{"compound": "O vacancy near an interface of the Al2O3/SiO2/Si(001) stack", "system": "0.9 Å into the amorphous SiO2 from interface 4, the lower (001) face of Si against SiO2, at a site bonded to 2 Si", "method": "DFT (r2SCAN)", "remark": "one site in one model; shallow levels aren't counted", "Fermi-level-independent charge state within the band gap of Si [e]": 0.00}
{"compound": "a single Ir adatom at a B step (with a triangular microfacet) of Mg(0001)", "method": "RPBE", "remark": "the adatom is metastable, as it's lower once it enters or rearranges the surface", "ΔE(terrace → step foot) [eV]": -1.251}
{"compound": "HfZrO4", "space_group": "#7", "system": "Rh-on-Hf substitution (Rh_Hf), polar orthorhombic phase, Hf and Zr in alternate (001) planes, charge 0, spin 1/2, about C1 symmetry, nucleus: Rh with 6 O at 1.94 to 2.09 Å, part of the defect and with the most spin", "method": "hybrid DFT (HSE06)", "spin density integrated over the atom's Voronoi cell [electrons]": 0.714, "spin-up minus spin-down s occupation in the atom's PAW sphere [electrons]": 0.003, "local p-channel spin population (PAW-sphere projection) [electrons]": 0.007, "d contribution to the site's PAW-sphere spin magnetisation [electrons]": 0.688, "f-orbital spin population in the atom's PAW sphere [electrons]": 0.001}
{"compound": "MgCp2 adsorbed on hydroxylated β-Ga2O3(010), with 5.8 terminal OH and 5.8 bridging OH per nm²", "system": "coverage 0.73 per nm², intact", "method": "r2SCAN+rVV10", "remark": "partly dissociated, with a bond stretched by over 18%", "distortion energy of the surface on adsorption [eV]": 1.30, "adsorbate deformation energy [eV]": 2.95, "interaction energy between the deformed adsorbate and the deformed surface [eV]": -5.95, "ΔEc,nl on adsorption (nonlocal dispersion term) [eV]": -0.70}
{"compound": "α-quartz GeO2", "space_group": "#152", "system": "Hf–Al complex (Hf_Ge–Al_Ge), charge 0, spin 1/2, about C1 symmetry, nucleus: Hf with 4 O at 1.91 to 2.03 Å, part of the defect, 2.03 Å from the atom with the most spin", "method": "hybrid DFT (HSE06)", "remark": "HSE06, which gave the structure, may spread the hole too far; the isotropic part lacks core polarization", "isotropic hyperfine coupling constant of ¹⁷⁷Hf [MHz]": -23.1, "dipolar ¹⁷⁷Hf hyperfine coupling constant T (A∥ = a_iso + 2T) [MHz]": 4.43}
{"compound": "H_i near the a-Al2O3/a-Si3N4 interface", "system": "2.4 Å into the amorphous Si3N4 from interface 2, bonded to 1 N at charge +1, bonded to 1 Si at charge -1", "method": "HISS", "remark": "one site in one model; a metastable level in HSE06; not converged with the cell's size; its depth differs with its charge; the same calculation in HSE06 missed its lab check", "Fermi level above the amorphous Si3N4 VBM at which charge states +1 and 0 have equal formation energy [eV]": 4.99}
{"compound": "reactant complex of the gas-phase abstraction Ru(CH2CHCHCH2)(PhEt) + NH2 → Ru(cyclo[C(CH2CH2)CHCHCHCHCH])(CH2CHCHCH2) + NH3", "system": "doublet; PhEt: ethylbenzene", "method": "r2SCAN-D4//ωB97X-D3(BJ)", "remark": "not checked against measurements", "H − H(separated reactants) at 298 K [kJ mol⁻¹]": -15.2}
{"compound": "hexagonal La2O3", "space_group": "P-3m1", "system": "Ni on La's site, charge -1, spin 1, about C3v symmetry, nucleus: O with 5 La at 2.41 to 2.81 Å, 3.56 Å from the atom with the most spin, mean of 3 alike", "method": "PBEsol on HSE06 geometries", "isotropic ¹⁷O hyperfine constant A_iso [MHz]": -0.50, "anisotropic ¹⁷O hyperfine coupling constant b (A∥ = a + 2b) [MHz]": -0.67, "¹⁷O quadrupolar coupling constant CQ [MHz]": 1.27, "spin density integrated over the atom's Voronoi cell [electrons]": 0.006}
{"compound": "NH3/Ir(211) with 1.6 EtCp nm⁻² preadsorbed", "system": "1.82 nm² cell", "method": "RPBE//rev-vdW-DF2", "remark": "the same calculation in rev-vdW-DF2 missed its lab check on clean surfaces; the clean surface's cell may differ in width", "change in adsorbate binding energy from the clean surface (positive = weakened, negative = strengthened) [eV]": 0.38}
{"compound": "gas-phase dissociation ZrCp(NMe2) → Zr(NMe2) + Cp", "method": "CCSD(T)//ωB97X-D3(BJ)", "remark": "not checked against measurements; a ground state's spin is unsure", "D_0 [eV]": 4.41}
{"compound": "tungsten-doped 2H-MoTe2 (P63/mmc) at a doping level of 5.4×10²⁰ atoms/cm³ (4.17% Mo-site substitution)", "system": "bulk layered crystal, periodic array of neutral dopants, at the undoped r2SCAN+rVV10 lattice, no spin-orbit coupling", "method": "HSE06 on r2SCAN+rVV10 geometries", "remark": "not checked against measurements", "Ω_cell × rms electron–dopant matrix element Mkk′ for k and k′ 0.59 Å⁻¹ apart at 0.02 eV from the band edge [eV Å³]": 5}
{"compound": "H monomer on monolayer MoSe2", "method": "r2SCAN+rVV10", "remark": "not checked against measurements", "atomic adsorption energy with respect to the isolated atom (negative means binding) [eV]": -1.056}
{"compound": "α-cristobalite SiO2(101) with 4.9 single silanols per nm²", "system": "O atom (in C3H9O4Si; bonded to O and C; accepting an H bond from O) of the adsorbed product of the step O-SiMe2(OMe)* + O3 → O-SiMe(OMe)(OOOMe)* (earlier: SiMe2(OMe)2 binds at O-H and loses OMe as MeOH), coverage 0.61 per nm²", "method": "r2SCAN+rVV10", "remark": "the product may have lower forms", "O-O bond distance [Å]": 1.43, "oxygen–carbon bond length [Å]": 1.43, "H···acceptor distance of the hydrogen bond accepted from O [Å]": 1.97, "perpendicular height above the outermost heavy atom of the adsorbate-free substrate [Å]": 1.1}
{"compound": "initially clean anatase TiO2(001) after adsorption of 10.9 HBr/nm²", "system": "1.28 nm² cell", "method": "r2SCAN+rVV10", "remark": "a lower structure may exist; a rebuilt layer, which a real surface needn't reach; the starting surface has a lower form", "avg. Bader partial charge prior to modification, surface Ti binding 1 added Br [e]": 2.29, "Q_Bader (mean, after modification) of surface Ti bonded to 1 added Br [e]": 2.29, "initial mean bond distance to back-bonded O neighbours, intact bonds, for surface Ti that takes up 1 added Br [Å]": 1.954, "post-modification average Ti–O back-bond distance (unbroken bonds) at surface Ti sites with 1 added Br [Å]": 1.925}
{"compound": "initial complex formed between Al(NH2)2Cl and NH3 in the gas phase before protolytic cleavage to Al(NH2)3 and HCl", "system": "singlet", "method": "ωB97M-V//ωB97X-D3(BJ)", "remark": "not checked against measurements", "H − H(separated reactants) at 298 K [kJ mol⁻¹]": -100.8}
{"compound": "La3Cd2As6", "space_group": "#12", "system": "r2SCAN structure, axes b < c < a", "method": "r2SCAN + Boltzmann transport with a constant mean free path", "remark": "this method missed its lab check; the mean Hall coefficient's sign depends on the scattering that is assumed; so anisotropic that a polycrystal's value can lie far from the mean; numerically unsure, as it hardly conducts in one direction", "ordinary ⟨RH⟩ (295 K, B → 0, orientation average) [×10⁻¹⁰ m³/C]": -21.9}